Simulation summary

compound & space group & case & method & remark & result \\
\hline
wurtzite ZnO & P63mc & interstitial N, charge +1, 2 unpaired electrons, no free-carrier scattering, 1e20 defects/cm³, 300 K, relaxation-time approximation & HSE06 (partly with r²SCAN force constants) + T-matrix and Boltzmann transport & the same calculation in r2SCAN missed its lab check on dopants that give free carriers; the defect's scattering is probably a little low; leaves out scattering by the defect's spin or reorientation; from a small supercell, whose images affect the defect strongly & phonon frequency f_50 at 50% of the accumulated κ$_{ph}$ 1.8 THz; phonon mean free path at 50% cumulative thermal conductivity 200 nm \\
vitreous CaMgSi$_2$O$_6$ & - & one H2O molecule, at one cell's lowest site, centred 2.2 Å from the nearest atom of the undisturbed glass, closest contact H to O 1.43 Å & PBE0-D3(BJ) on r²SCAN+rVV10 geometries & not checked against measurements; a learned potential made the glass; for the intact gas, which may also react with the glass & energy of solution from the gas phase (negative if energetically favourable) -0.97 eV \\
adsorbate-free monoclinic HfO$_2$($\bar{1}$11) & - & reaction SiH2(NEt2)2 → SiH2(NEt2)* + NEt2* (dissociative adsorption), 1.31 nm² cell & rev-vdW-DF2//r²SCAN+rVV10 & not checked against measurements & adsorption energy prior to reaction, negative for binding -1.40 eV; reaction energy relative to the separated reactants -1.35 eV; E$_{rxn}$ at the most stable site found (product vs. separated reactants) -1.97 eV \\
gaseous ZnO & - & name: zinc monoxide & binary-encounter-Bethe (BEB) theory on G0W0 levels//ωB97X-D3(BJ) & not checked against measurements; spin-contaminated & total electron ionization cross section at 10 eV 0.109 Å²; total electron ionization cross section at 12 eV 0.346 Å²; total electron ionization cross section at 15 eV 0.938 Å²; total electron ionization cross section at 20 eV 1.87 Å²; total electron ionization cross section at 30 eV 3.23 Å²; total electron ionization cross section at 50 eV 4.50 Å² \\
alpha-Al$_2$O$_3$ & - & Be$_{\mathrm{Al}}$ center, charge +1, spin 1, about C1 symmetry, nucleus: Al with 6 O at 1.84 to 2.02 Å, 1.98 Å from the atom with the most spin & DFT-HSE06 & - & ²⁷Al C$_Q$ 5.04 MHz; EFG asymmetry parameter η 0.77; Voronoi atomic spin population ρ -0.011 electrons; PAW-sphere s spin population of the atom -0.003 electrons; atomic p spin population ρ$_p$ (PAW sphere) -0.006 electrons; d-projected spin magnetization within the atom's PAW sphere -0.003 electrons \\
reaction Rh(acac)(cod)* → Rh(cyclo[CH2CH2CHCHCH2CHCHCH])(acac)* + H* on Rh(211) precovered with 11.2 B per nm² & - & 1.78 nm² cell, acac: acetylacetonate, cod: 1,5-cyclooctadiene & optB88-vdW//rev-vdW-DF2 & the same calculation in rev-vdW-DF2 missed its lab check on clean surfaces' barriers; the barrier may be far too high, as the path may not begin at the reactant's lowest pose & energy of the activated complex relative to the reactant in the gas phase -2.00 eV \\
TiSi$_2$ & Cmcm, orthorhombic & unsupported (001) film with a thickness of 1.78 nm, made, 10 atomic layers & DFT-r2SCAN & not checked against measurements & energy ΔE above the bulk crystalline phase (T = 0 K) 0.163 eV/atom; effective surface energy γ$_{eff}$ at 0 K (excess energy per nominal area) 1.64 J m-2 \\
elementary step CNH$_2$* → NH$_2$* + C* on the Al/Cu-terminated (101) surface of θ-CuAl$_2$ & - & - & rev-vdW-DF2 & this method missed its lab check & activation energy from the adsorbed reactant 0.78 eV \\
monoclinic ZrO2 & P21/c & Te on O's site, charge -1, spin 1/2, on the O site with 3 Zr at a mean 2.09 Å, about C1 symmetry, nucleus: Zr with 7 O at 2.04 to 2.30 Å, 3.07 Å from the atom with the most spin & DFT-HSE06 & not checked against measurements & quadrupole interaction constant eQV_zz/h for zirconium-91 4.49 MHz; EFG asymmetry parameter η 0.54 \\
bare ruthenium (0001) substrate & - & band of the antisymmetric Ti-Cl stretch of Cl bonded to Ru and Ti (one mode per cell) at the reacting site before the step TiCl3* → TiCl2* + Cl* (earlier: TiCl4 dissociates at its bond to Cl), 1.0 nm² cell & DFT-PBEsol & - & average length of the bonds undergoing the stretching vibration 2.306 Å \\
diamond cubic Si & Fd$\bar{3}$m, cubic & nearest-neighbor Au$_{\mathrm{Si}}$–Bi$_{\mathrm{Si}}$ pair, charge +1, spin 3/2, about C3v symmetry, nucleus: Si with 4 Si at 2.34 to 2.36 Å, 3.91 Å from the atom with the most spin, mean of 6 alike & DFT-HSE06 & the ground state is unsure; the isotropic part lacks core polarization & weakest principal silicon-29 hyperfine coupling -0.78 MHz; intermediate-magnitude principal value of the ²⁹Si hyperfine tensor -0.86 MHz; ²⁹Si principal hyperfine coupling constant of largest magnitude -4.77 MHz \\
ZrSiO$_4$ & I4$_1$/amd, tetragonal & Bi$_{\mathrm{Si}}$ center & r²SCAN with HSE06 band edges & this method missed its lab check on levels & zero-phonon line (ZPL) for electron capture at q = 0 3.63 eV; relaxation energy for electron capture in charge state 0 0.96 eV; mean energy of the phonons coupled to electron capture by a center of charge 0 73 meV; Huang–Rhys factor S (lower bound, electron capture, q = 0) 13.1; classical electron capture barrier for charge state 0 1.87 eV; PL band width W(300 K) for electron capture by the 0 state 0.66 eV \\
GaAl$_7$N$_8$ & Cm, monoclinic & Sr$_{\mathrm{Ga}}$ center, an ordered alloy & DFT-HSE06 & a charge may not be stable; a lower state may be missing; a further charge may be stable; not checked against measurements & highest stable defect charge state 2 e \\
amorphous In-Zn-O with In:Zn = 1:1 & - & O atom (bonded to 2 In and 2 Zn; 3.15 Å from the defect) at an O vacancy (charge +2; the missing O was bonded to 2 In and 2 Zn; nearest metals In at 2.4 Å, In at 2.7 Å, Zn at 2.7 Å, Zn at 2.7 Å and Zn at 2.7 Å) & DFT-r2SCAN & such values missed their lab check; a learned potential made the glass & C_Q (e²qQ/h) of ¹⁷O -2.41 MHz; EFG asymmetry parameter η 0.60 \\
O vacancy with added N near the amorphous SiO$_2$/amorphous InGaZnO$_4$ interface (model 2) & - & 1.2 Å into the amorphous InGaZnO4 from interface 1 & DFT-r2SCAN & one site in one model; the defect moves or rebonds away from this site; a nearby site is lower; a lower state of another sort isn't counted; a lower structure may be missing; includes a wider rearrangement of the stack; an unsure charge correction; not checked against measurements & binding energy of N relative to a free N atom (positive if bound), Fermi level at the VBM of amorphous InGaZnO$_4$ 5.88 eV \\
lone In adatom on stepped Ir(111) at the B step (triangular microfacet) & - & - & r²SCAN+rVV10 & this method missed its lab check on metal adatoms; the program warned about an electronic state & step-foot adsorption energy, E$_{ads}$ = E(slab+atom) − E(slab) − E(atom) -4.554 eV \\